Compound & Space group & Theory & Remark & Formation energy per atom [eV atom⁻¹] \\
\hline
Na2LaInSe4 & P2/m & HSE06 & - & -1.40 \\
YO2 & C2/m & r2SCAN & - & -3.30 \\
Cu3Mg & Pm-3m & r2SCAN-L & - & -0.05 \\
HfTa4C4P & I4/mmm & PBEsol & - & -0.53 \\
Hf2Zr2RuRh3 & Cm & MACE-MPA-0 (machine-learned potential) & - & -0.79 \\
Al3B5P5As3 & P3m1 & HSE06 & doubtful: it includes the strain energy of another functional's geometry & -0.19 \\
Ti4FeZn & P4/mmm & LDA & doubtful: it includes the strain energy of another functional's geometry & -0.26 \\
Fe2CoNi3 & P2/m & PBEsol & - & -0.04 \\
TiPdGe & P-6m2 & LDA & - & -0.72 \\
CoPtFe6 & P-6m2 & rev-vdW-DF2 & not the ground state; doubtful: it includes the strain energy of another functional's geometry & 0.10 \\
ZnMnO2F2 & Cmmm & rVV10 & - & -1.90 \\
SrCa2Pt9 & R-3m & OFR2 & doubtful: it includes the strain energy of another functional's geometry & -0.76 \\
MgAl2SnO6 & P-3m1 & LAK & doubtful: it includes the strain energy of another functional's geometry & -2.71 \\
Zr2FeRh & Fm-3m & mBEEF & doubtful: it includes the strain energy of another functional's geometry & -0.57 \\
C4Cl3CoO4Sn & R3 & r2SCAN+rVV10 & - & -0.88 \\
TiWMo2Co12 & P-6m2 & PBEsol & - & -0.17 \\